Computed values

1. the gas-phase dissociative ionization e⁻ + AlF3(py) → AlF2(py) + F⁺ + 2 e⁻, py: pyridine: r²SCAN-D4//ωB97X-D3(BJ) (remark: not checked against measurements) thermochemical threshold energy at 0 K 24.50 eV
2. F⁺ fragment ion production via e⁻ + FeF(CO)4 → Fe(CO)4 + F⁺ + 2e⁻ in the gas phase: ωB97M-V//ωB97X-D3(BJ) (remark: not checked against measurements; a ground state's spin is unsure) thermochemical threshold energy at 0 K 21.40 eV
3. dissociative electron ionisation of an isolated ZrCl3Br molecule into ZrCl3⁺, atomic bromine and 2 outgoing electrons: ωB97M-V//ωB97X-D3(BJ) (remark: not checked against measurements) thermochemical threshold energy at 0 K 11.98 eV
4. the gas-phase dissociative ionization e⁻ + WO2H → W(O)H + O⁺ + 2 e⁻: PBE0-D3(BJ)//ωB97X-D3(BJ) (remark: not checked against measurements) thermochemical threshold energy at 0 K 21.00 eV